Q: What does r2SCAN+D3(BJ) give for a Nb dopant on a Ti site (NbTi) in CdI2-type titanium ditelluride (1 in 9)?
A: The mean density of states in a window of roughly ±0.4 eV centred on EF is 0.481 states/eV per atom.

Task: estimate the optB88-vdW result for Lu substituting for Sc in ScNi2In (space group Fm-3m) (1 in 8).
Answer: mean density of states in a window of roughly ±0.4 eV centred on EF 0.674 states/eV per atom

Q: What does GGA-PBEsol give for a Mn dopant on an Ir site (MnIr) in Ir3Y2Zn (space group R-3m, rhombohedral) (1 in 12)?
A: The mean density of states in a window of roughly ±0.4 eV centred on EF is 0.733 states/eV per atom, the spin polarisation of the electronic states near the Fermi level is -3.89 %, the total magnetic moment per cell is 3.068 μ_B and the highest spin moment of any atom is 2.917 μ_B.

Q: What does r²SCAN give for neutral interstitial Hg (Hg_i) in F6Fr2Hg (space group Fm-3m, cubic) (36-atom cell) (remark: doubtful: the average over energy may be far from the value at the Fermi level itself, and can even change the other way)?
A: The mean density of states in a window of roughly ±0.4 eV centred on EF is 0.477 states/eV per atom.